DFT results

Pnma LaYO3(100) on Fd-3m ZnCr2O4(110) by r2SCAN+rVV10 with HSE06 band edges → valence offset (film less substrate) -1.41 eV, conduction offset (film less substrate) 0.686 eV
MgV$_{3}$Si$_{2}$O$_{8}$ (No. 166) by HSE06 hybrid DFT → theoretical least direct gap 3.44 eV
AlGaN (Al fraction 0.6875)–AlN heterointerface, pseudomorphic on GaN(0001) by HSE06 + spin-orbit coupling (remark: this method failed a lab check: barrier for holes) → hole barrier from the first layer into the second 0.0811 eV
γ-AgI(110)/orthorhombic Ba$_{5}$Sb$_{4}$(201), coincidence cell 2 by r2SCAN+rVV10 with HSE06 band edges → valence offset (film less substrate) -1.45 eV, conduction offset (film less substrate) 0.117 eV
hexagonal InN(11-20) with a cubic KMgF$_{3}$(110) overlayer, coincidence cell 2 by r2SCAN+rVV10 → work of separation 1.00 J/m², shortest distance across 2.13 Å, interface dipole -0.310 eV
NaSbO$_{3}$–PbTiO$_{3}$ heterointerface, pseudomorphic on CaZr$_{0.5}$Ge$_{0.5}$O$_{3}$(001) by a dielectric-dependent hybrid + spin-orbit coupling (remark: this method failed a lab check: barrier for electrons) → electron barrier from the first layer into the second 0.897 eV
Ca$_{2}$Pb$_{2}$ZrTi$_{3}$O$_{12}$ (No. 75) by r2SCAN meta-GGA → energy of formation -3.00 eV per atom
bilayer CrGeTe3 by r2SCAN+rVV10 (remark: this method failed a lab check: work of separation) → work of separation 0.282 J/m²
orthorhombic ZnSb(100) with a rhombohedral SrSn$_{2}$As$_{2}$(0001) overlayer by r2SCAN+rVV10 → shortest distance across 3.20 Å, interface dipole -0.337 eV
cubic Li$_{3}$Sb(100) with a cubic BaMoO$_{3}$(100) overlayer, coincidence cell 2 by r2SCAN+rVV10 (remark: this method failed a lab check: work of separation) → work of separation 1.63 J/m²
cubic SrS(100) with a cubic TiN(100) overlayer, coincidence cell 2 by r2SCAN+rVV10 (remark: this method failed a lab check: work of separation) → work of separation 0.601 J/m²
cubic C(111) with a fcc Au(111) overlayer by r2SCAN+rVV10 → shortest distance across 2.24 Å, interface dipole 0.137 eV
BiMg$_{9}$In$_{15}$Sn$_{7}$N$_{32}$ (No. 8) by r2SCAN meta-GGA → volume 14.7 Å³ per atom
In$_{0.5}$Ga$_{0.5}$As$_{0.9375}$Sb$_{0.0625}$–AlAsSb (Sb fraction 0.625) heterointerface, pseudomorphic on InP(001) by HSE06 + spin-orbit coupling → electron barrier from the first layer into the second 0.892 eV, hole barrier from the first layer into the second -0.0413 eV, theoretical first layer's gap 0.562 eV, theoretical second layer's gap 1.41 eV
tetragonal ZnGeP$_{2}$(110)/tetragonal CuGaS$_{2}$(110) by r2SCAN+rVV10 with HSE06 band edges → valence offset (film less substrate) 0.375 eV, conduction offset (film less substrate) 0.0590 eV
cubic Nb$_{3}$Al$_{2}$C(110) on tetragonal MnF$_{2}$(110) by r2SCAN+rVV10 with HSE06 band edges (remark: this method failed a lab check: a barrier's change between two metals on one substrate) → electron barrier 1.68 eV, hole barrier 3.14 eV
F-43m ZnSe(110) on P21/c Ba3As14(010), fit 2 by r2SCAN+rVV10 with HSE06 band edges → valence offset (film less substrate) -0.131 eV, conduction offset (film less substrate) 0.452 eV
orthorhombic CaTiO$_{3}$(010)/cubic CaO(100) by r2SCAN+rVV10 with HSE06 band edges → valence offset (film less substrate) -0.144 eV, conduction offset (film less substrate) -1.53 eV
cubic SrTiO$_{3}$(100) with a rhombohedral LaCuO$_{3}$(01-12) overlayer, coincidence cell 3 by r2SCAN+rVV10 (remark: this method failed a lab check: work of separation) → work of separation 3.09 J/m²
rhombohedral perovskite LaAlO$_{3}$ by r2SCAN meta-GGA → shear modulus 110 GPa, Young's modulus 280 GPa
P4/nmm ZrS(001) on Pnma GeSe(100) by r2SCAN+rVV10 with HSE06 band edges (remark: this method failed a lab check: a barrier's change between two metals on one substrate) → electron barrier 0.175 eV, hole barrier 1.16 eV
rock-salt NaI(100)/tetragonal Cu$_{2}$HgSiTe$_{4}$(001) by r2SCAN+rVV10 with HSE06 band edges → valence offset (film less substrate) -2.06 eV, conduction offset (film less substrate) 1.71 eV
ordered CaTe$_{0.125}$S$_{0.875}$ (No. 225) by r2SCAN meta-GGA → bulk modulus 57 GPa
Hf$_{10}$NiSnSb$_{4}$(110) surface (No. 97), no spin by r2SCAN meta-GGA → surface energy 1.51 J/m²
BeTe(110)/TiSi$_{2}$ interface by r2SCAN with HSE06 band edges (remark: this method failed a lab check: a barrier's change between two contacts on one III–V crystal; this method failed a lab check: a barrier's change between two nitrides or other such compounds on Si or Ge) → electron barrier 1.87 eV, hole barrier 0.536 eV
cubic NbRuSb(100) with a cubic SrS(100) overlayer by r2SCAN+rVV10 → work of separation 1.40 J/m², shortest distance across 2.64 Å, interface dipole -1.89 eV
F-43m AlSb(110) on Fm-3m CsF(110), fit 3 by r2SCAN+rVV10 with HSE06 band edges → valence offset (film less substrate) 6.40 eV, conduction offset (film less substrate) 0.604 eV
P41212 Ti5Si4(100) on F-43m AlSb(110) by r2SCAN+rVV10 with HSE06 band edges (remark: this method failed a lab check: a barrier's change between two metals on one substrate) → electron barrier 1.19 eV, hole barrier 0.360 eV
In0.5625Al0.1875Ga0.25As/In0.3125Al0.6875As0.9375Sb0.0625 on InP(001) by HSE06 + spin-orbit coupling → electron barrier from the first layer into the second 0.569 eV, hole barrier from the first layer into the second 0.133 eV, theoretical first layer's gap 0.882 eV, theoretical second layer's gap 1.58 eV
Ti8Ga4N (P4/mmm), (001) surface by r2SCAN meta-GGA → surface energy 1.84 J/m²
rhombohedral KNdTe$_{2}$(0001) with a fcc Ac(111) overlayer by r2SCAN+rVV10 (remark: this method failed a lab check: work of separation) → work of separation 0.248 J/m²
ZnSe(001)/Ag interface by r2SCAN with HSE06 band edges (remark: this method failed a lab check: a barrier's change between two contacts on one III–V crystal; this method failed a lab check: a barrier's change between two nitrides or other such compounds on Si or Ge) → electron barrier 1.31 eV, hole barrier 0.978 eV [observed: Ag on ZnSe: Schottky barrier for electrons = 1.21 eV (300 K)]